Computed values

* Y2MgGe2 (P4/mbm), (110) facet: PBEsol specific surface energy 1.4 J m⁻²
* Ti3CuO (Cmcm): r2SCAN+rVV10 E_form -1.3 eV/atom
* Na2PdF5 (C2/m): HSE06 calculated min. direct gap 3.02 eV, calculated band gap including spin-orbit coupling 2.96 eV
* TiNb4C4 (C2/m), (31-2) facet: r²SCAN specific surface energy 2.0 J m⁻²
* CdIn2SiN4 (I-42m): r²SCAN elastic shear modulus 71 GPa, modulus of elasticity 186 GPa
* V2SiO4 (Pnma): r²SCAN density ρ 4.22 g cm⁻³, energy relative to competing phases 52 meV/atom, energy of cohesion 6.19 eV/atom
* Mg3NiO4 (Pm-3m): HSE06, on the structure from r2SCAN+U ε∞ (HSE06) 3.54
* Sc4TiN5 (I4/m): r²SCAN atomic volume 11 Å^3/atom
* rock-salt LaO: r²SCAN atomic volume 17 Å^3/atom
* Cu3ZnMn2Ge2Se8 (P-4): r²SCAN E_form -0.5 eV/atom
* Bi3ScSi6O18 (P3): r2SCANh calculated min. direct gap 4.97 eV, calculated band gap including spin-orbit coupling 4.67 eV, density ρ 5.01 g cm⁻³, energy relative to competing phases 47 meV/atom
* Ca5(AsO4)3Cl (P63): DD-r2SCANH with spin-orbit coupling energy by which the lowest direct gap exceeds the band gap with the DD-r2SCANH functional 0.00 eV